formula; symmetry; functional; remark; result
tetragonal Ag16ZnBe7Si8Te32; I-4, No. 82; HSEsol; -; volume per atom 27.3 A^3/atom
In2Ti2O7; C2/m; HSE06; -; "computed smallest direct band-gap energy E_g,dir 4.88 eV; D_calc 4.84 g/cm³; decomposition energy (negative if stable) 16 meV/atom"
inverse perovskite La3SnN; -; r²SCAN; -; volume per atom 26.7 A^3/atom
Zr16PtAs15; Im-3m; r²SCAN; -; "D_calc 7.08 g/cm³; cohesive energy (E_coh) 5.63 eV atom⁻¹; total density of states (TDOS) at E_F 0.448 per eV per atom"
rhombohedral RaSrO2; R-3m, No. 166; HSE06; -; computed bandgap 3.84 eV
MnFeAl; P4/nmm; r²SCAN; -; lowest antisite pair formation energy 0.32 eV
monoclinic In3AsSe6; Pm, No. 6; a fit to the RPA's screening (on r2SCAN's bands); -; range-separation parameter μ 1.22 Å⁻¹
monoclinic K2Zn3O4(110) slab; C2/c, No. 15; r²SCAN; may be polar; surface energy 0.94 J/m²